Computed values

When RbK2In3Br6 (C2/m) is calculated with r2SCAN+rVV10, the distance to the convex hull is 53 meV atom⁻¹, the atomization energy per atom is 2.94 eV per atom and the D_calc is 3.77 g/cc.
When ZnNiVO4 (C2221) is calculated with r2SCAN+U, the distance to the convex hull is 0.0 meV atom⁻¹ and the D_calc is 5.47 g/cc.